First-principles data

HISS predicts that the F_O defect in a-In-Ga-O (In/Ga = 1/5) (at an O site originally bonded to Ga at 1.84 Å, Ga at 1.84 Å, Ga at 1.92 Å) (remark: a learned potential made the glass; not checked against measurements; one site in one model; one of its charges may have a lower form; it settled at another place or with other bonds; includes a lasting rearrangement of the glass) has an E_CBM - E(+1/-1) of -0.30 eV.
LAK on r2SCAN geometries predicts that an In atom (with a share of the trapped electrons; neighbours O at 2.13, 2.18, 2.26 and 2.29 Å; nearest metal In at 3.02 Å; 2.2 Å from the defect) at an O vacancy holding one H (charge -1; as H on metal; the missing O was bonded to 3 In and 1 Zn; nearest metals In at 2.2 Å, In at 2.2 Å, Zn at 2.3 Å, In at 2.3 Å and In at 3.1 Å) in non-crystalline In-Zn oxide of metal composition In:Zn = 1:2 (remark: such values missed their lab check, which had only other elements; a learned potential made the glass; it may ionize in a larger cell; metals trap two of the electrons, and in HSE06 such forms are almost never as stable as charge +1) has a ¹¹⁵In quadrupole coupling C_Q (eQV_zz/h) of -156 MHz and a quadrupolar asymmetry parameter η_Q of 0.69.